Simulation summary

1. V3Nb2TaN6 (P-6, no. 174): DFT (PBE) (remark: doubtful: it includes the strain energy of another functional's geometry) energy of mixing ΔE_mix (reference states: TaVN2 and NbVN2, both in space group P-6) 4.561 meV/atom
2. V3NbTa2N6 (P-6, no. 174): DFT (PBE) (remark: doubtful: it includes the strain energy of another functional's geometry) energy of mixing ΔE_mix (reference states: TaVN2 and NbVN2, both in space group P-6) 0.247 meV/atom